DFT results

Q: What does SOGGA give for V2MoSe6 (vanadium molybdenum selenide) (P-6m2, hexagonal) (under uniaxial strain of +2% in the [11-20] direction)?
A: The total magnetic moment per atom is 0.2 Bohr magnetons per atom.